First-principles data

| Formula | Symmetry | System | Theory | Remark | Result |
|---|---|---|---|---|---|
| VHfCN | R3m | - | rVV10 | doubtful: it includes the strain energy of another functional's geometry | formation energy -1.0 eV per atom |
| CaSiSe3 | #221 | - | GAM | - | formation energy -0.2 eV per atom |
| YGe3 | #63 | P = 8 GPa | r²SCAN-L | - | calculated band gap 0.0 eV |
| ZnFe6Si | #166 | - | PET-OMat-S (machine-learned potential) | - | bulk modulus 107 GPa |
| CuYSTe | #14 | - | PET-OMat-S (machine-learned potential) | - | lowest optical phonon at the zone centre (negative if imaginary) 45.30 cm⁻¹ |
| Co4Ir2MoW | #38 | (001) biaxial strain, ε = -0.5% | r2SCAN meta-GGA | - | net magnetic moment 0.4 μB per atom |
| GaAl2InAs2P2 | #8 | - | DFT-LDA | doubtful: it includes the strain energy of another functional's geometry | formation energy -0.4 eV per atom |
| Ru2Si | #225 | - | AM05 | doubtful: it includes the strain energy of another functional's geometry | formation energy -0.1 eV per atom |
| Co3Al3Ti2 | #166 | cell parameters taken from Ti2Al3Pt3 | AM05 | doubtful: the average over energy may be far from the value at the Fermi level itself, and can even change the other way | density of states within about 0.4 eV of the Fermi level 0.994 states/eV per atom |
| Ge7Si2C3 | #8 | - | DFT (PBEsol) | - | formation energy 0.4 eV per atom |
| AlFe4Co8Si3 | #221 | (001) biaxial strain, ε = -3% | DFT (PBEsol) | - | net magnetic moment 1.2 μB per atom |
| Pb3H4Br2 | #164 | - | DFT-LDA | without LO-TO splitting | highest zone-center phonon frequency 789 cm⁻¹ |